Simulation summary

monoclinic Fr2Np2O7 (No. 12) by r2SCAN+U → energy above the convex hull 0.0 meV per atom, crystal density 7.75 g/cm³
hexagonal Sr2PdCuP2 (No. 187) by r²SCAN → free-carrier plasma energy without interband screening 3.67 eV, smallest eigenvalue of the unscreened plasma frequency tensor 0.10 eV, lowest plasmon excitation energy 13.86 eV, solar absorptance of an opaque sample 58 %, VLT (10 nm film) 44 %, hyperbolic bandwidth 0.51 eV
rhombohedral SrPd4Zn2Al (No. 166) by r²SCAN → reflectance at a wavelength of 450 nm 48 %, reflectance at a wavelength of 550 nm 58 %, reflectance at a wavelength of 633 nm 66 %, reflectance at a wavelength of 650 nm 67 %
tetragonal MgTiPt2Bi2 (No. 122) by r²SCAN → formation energy -0.64 eV atom⁻¹